DFT results

Within r2SCAN, ordered AlP0.5As0.5 (R-3m, #166) is found to have a volume per atom of 17.1 Å³/atom.

β-CSi ((110)-plane biaxial strain: +3%) was studied in PET-OMat-S (machine-learned potential), where its elastic strain energy equals 29.84 meV/atom and its half-trace of the in-plane stress tensor (compression negative) equals 14.37 GPa.

In (I4/mmm) (+1.5% biaxial strain in the (110) plane) was studied in PBEsol (remark: doubtful), where its intrinsic resistivity at 300 K equals 7.5 micro-ohm cm. Measurements on unstrained In (I4/mmm) find a resistivity of 8.2 μΩ cm (273 K).

C3Nb2Zr (P-3m1, #164) was studied in PBE, where its DOS near EF (about ±0.2 eV) equals 0.312 states/eV per atom.